DFT results

AgAuGa2Se4 (space group P2/m) was studied in PBEsol+D3, where its electron effective mass equals 0.63 electron masses.